Computed values

- Na<sub>2</sub>PdTe<sub>2</sub> (space group Immm): DFT (r2SCAN) volume 27.4 Å³ per atom
- CrFe<sub>2</sub>Ni (space group P4/mmm): DFT (r2SCAN) volume 11.7 Å³ per atom